Formula & Symmetry & Functional & Result & lab value \\
\hline
rhombohedral Ca3TlI8 & R-3m, No. 166 & r2SCAN+rVV10 & Tl 6s projected DOS at the Fermi level (states/eV per Tl atom) 1.20; Tl 6p projected DOS at the Fermi level (states/eV per Tl atom) 0.011; Ca 3d projected DOS at the Fermi level (states/eV per Ca atom) 0.054; I 5p projected DOS at the Fermi level (states/eV per I atom) 0.31 & - \\
LaCo2Ga & R-3m & r2SCAN meta-GGA & L* (CIELAB colour) 79; CIELAB a* -1; b* value 5; CIELAB chroma 5 & - \\
La2Au3As3 & P63/mcm & r2SCAN+rVV10 & principal EFG component Vzz at the La site 0.52 ×10²¹ V/m²; EFG asymmetry parameter η at the La site 0.00; abs(CQ) for La 2.58 MHz; highest nuclear quadrupole resonance frequency of lanthanum 0.553 MHz; principal EFG component Vzz at the As site -16.7 ×10²¹ V/m²; EFG asymmetry parameter η at the As site 0.67 & - \\
orthorhombic AlLiNa2P2 & Cmce, No. 64 & r2SCAN meta-GGA & me*[100] 0.54 m_e; electron effective mass along the c axis 0.57 m_e; electron effective mass along the b axis 0.88 m_e & - \\
tetragonal TaBa4P4 & P42/nmc, No. 137 & r2SCAN+rVV10 & principal EFG component Vzz at the Ba site 3.72 ×10²¹ V/m²; EFG asymmetry parameter η at the Ba site 0.01; abs(CQ) for Ba 21.2 MHz; highest nuclear quadrupole resonance frequency of barium 10.6 MHz; principal EFG component Vzz at the Ta site 3.22 ×10²¹ V/m²; EFG asymmetry parameter η at the Ta site 0.00 & - \\
cubic AlMg3 & Pm-3m, No. 221 & r2SCAN meta-GGA & bare conduction-electron plasma energy Ep 7.87 eV; lowest-energy plasmon 12.14 eV; quasi-static Q_LSPR (−ε1/ε2) at 633 nm 1.5; αs (opaque sample) 14 %; visible transmittance T_vis at a film thickness of 10 nm 17 %; mean imaginary dielectric constant ε₂ due to interband transitions at wavelengths of 800 to 2500 nm 53 & - \\
Ba2CoPdO6 & C2/m & r2SCAN+U & ⟨V_Bader⟩(Ba) 22.0 Å^3; ⟨V_Bader⟩(Co) 7.0 Å^3; ⟨V_Bader⟩(Pd) 10.4 Å^3; ⟨V_Bader⟩(O) 12.2 Å^3 & - \\
hexagonal NiSc6Si2 & P-62m, No. 189 & r2SCAN meta-GGA & number of electrons in occupied 3d states per Sc atom 1.8; occupied Sc 3d band centre relative to EF -1.44 eV; number of electrons in occupied 3d states per Ni atom 8.8; occupied Ni 3d band centre relative to EF -2.17 eV; number of electrons in occupied 3p states per Si atom 3.4; occupied Si 3p band centre relative to EF -2.27 eV & - \\
orthorhombic C4H16Cl6N2Ti & Pnnm, No. 58 & r2SCAN+rVV10 & mean atoms-in-molecules (AIM) charge on N -1.10 e; mean atoms-in-molecules (AIM) charge on H 0.17 e; mean atoms-in-molecules (AIM) charge on Ti 2.12 e; mean atoms-in-molecules (AIM) charge on C 0.27 e; mean atoms-in-molecules (AIM) charge on Cl -0.63 e & - \\
tetragonal In14ZnMg & P4/mmm, No. 123 & r2SCAN meta-GGA & Zn 3d projected DOS at the Fermi level (states/eV per Zn atom) 0.006; In 5s projected DOS at the Fermi level (states/eV per In atom) 0.12; In 5p projected DOS at the Fermi level (states/eV per In atom) 0.26 & - \\
tetragonal Cu5La4Sb8 & P4mm, No. 99 & r2SCAN meta-GGA & interband ε2 at 3 eV 15; interband ε2 at 5 eV 8.6 & - \\
monoclinic Zr2SeS2 & C2/m, No. 12 & r2SCAN meta-GGA & ΔEf -1.77 eV/atom & - \\
trigonal SnCoMgF6 & P312, No. 149 & r2SCAN+U & number of electrons in occupied 2p states per F atom 5.7; centre of gravity of the occupied F 2p states with respect to the top of the valence band -4.34 eV & - \\
orthorhombic AlNiTa & Amm2, No. 38 & r2SCAN meta-GGA & calculated bandgap 0.00 eV & - \\
monoclinic W3Nb4 & Cm, No. 8 & r2SCAN meta-GGA & Nb 4d projected DOS at the Fermi level (states/eV per Nb atom) 0.73; W 5d projected DOS at the Fermi level (states/eV per W atom) 0.50 & - \\
Ca2HfZrO6 & P21/c & r2SCAN meta-GGA & E_above_hull 0.0 meV atom⁻¹; atomization energy per atom 6.95 eV/atom; density 5.79 g/cm3; formation energy with SOC -3.623 eV/atom & - \\
orthorhombic Ni4Ca3Ge4 & Immm, No. 71 & r2SCAN meta-GGA & ⟨V_Bader⟩(Ca) 13.5 Å^3; ⟨V_Bader⟩(Ni) 17.3 Å^3; ⟨V_Bader⟩(Ge) 22.2 Å^3 & - \\
rhombohedral Ir3Sc2Si & R-3m, No. 166 & r2SCAN meta-GGA & ΔEf -1.05 eV/atom & - \\
rhombohedral ZrSc2La & R3m, No. 160 & r2SCAN meta-GGA & cell volume per atom 26.8 A^3/atom & - \\
rhombohedral GdLiS2 & R-3m, No. 166 & r2SCAN meta-GGA & largest local spin moment inside an integration sphere 6.96 μ_B & - \\
monoclinic C24H16Mo3N4O9 & C2, No. 5 & r2SCAN+rVV10 shifted to the HSE06 gap & refractive index at 589 nm at 3° to the c axis 1.74; nb(589 nm) 2.12; refractive index nearly perpendicular to (100) at a wavelength of 589 nm 2.27 & - \\
orthorhombic TlMgPO4·6H2O & Pmn21, No. 31 & r2SCAN+rVV10 & calculated dE_g^dir/d ln V -5.81 eV; bulk modulus B 50.6 GPa & - \\
rhombohedral La2S3 & R-3c, No. 167 & r2SCAN meta-GGA & r2SCAN band gap without spin-orbit coupling 3.06 eV & La2S3 (phase not stated): band gap = 2.8 eV \\
orthorhombic AuTlS & Pmma, No. 51 & r2SCAN+rVV10 shifted to the HSE06 gap & calculated onset energy in excess of the band gap Eg 1.03 eV; photon energy hν at the 10 per micron onset of direct absorption 2.02 eV; coefficient of direct absorption for 589 nm light 12 per μm; ideal solar cell efficiency η (thickness L = 0.5 μm, direct absorption) 0.9 % & - \\
tetragonal Cu6CaAs2 & P4/mmm, No. 123 & r2SCAN meta-GGA & elastic stiffness C11 153 GPa; elastic stiffness C12 9.3 GPa; elastic stiffness C13 80.4 GPa; elastic stiffness C33 114 GPa; elastic stiffness C44 23.5 GPa; elastic stiffness C66 12.1 GPa & - \\
monoclinic C5H12N2O & C2/c, No. 15 & r2SCAN + SOC & valence-band spin-splitting energy 0.00 meV; valence-band spin-splitting coefficient α 0.00 eV Å; conduction-electron spin splitting 0.00 meV; conduction-band spin-splitting coefficient α 0.00 eV Å & - \\
orthorhombic PtBa2F6 & Cmce, No. 64 & HSE06 hybrid DFT & calculated bandgap 4.66 eV & - \\
triclinic C16H14N4NiO6S4 & P-1, No. 2 & r2SCAN+rVV10 & hole mass 4° off the a-axis 7.0 m_e & - \\
orthorhombic Sn4PdLa2 & Amm2, No. 38 & r2SCAN meta-GGA & L* (CIELAB colour) 76; CIELAB a* 3; b* value 5; CIELAB chroma 6 & - \\
tetragonal InZn2LiTe4 & I-42m, No. 121 & r2SCAN+rVV10 & E_above_hull 8 meV atom⁻¹; atomization energy per atom 2.84 eV/atom; density 5.26 g/cm3; formation energy with SOC -0.625 eV/atom & - \\
orthorhombic Ga2Au5Ca & Immm, No. 71 & r2SCAN meta-GGA & bare conduction-electron plasma energy Ep 5.67 eV; smallest eigenvalue of the unscreened plasma frequency tensor 5.41 eV; lowest-energy plasmon 11.53 eV; quasi-static Q_LSPR (−ε1/ε2) at 633 nm 0.84; αs (opaque sample) 28 %; visible transmittance T_vis at a film thickness of 10 nm 27 % & - \\
tetragonal Ca2Ba2P2O & I4/mmm, No. 139 & r2SCAN+rVV10 shifted to the HSE06 gap & calculated onset energy in excess of the band gap Eg 0.02 eV; photon energy hν at the 10 per micron onset of direct absorption 2.81 eV; coefficient of direct absorption for 589 nm light 5.3 per μm; ideal solar cell efficiency η (thickness L = 0.5 μm, direct absorption) 32.0 % & - \\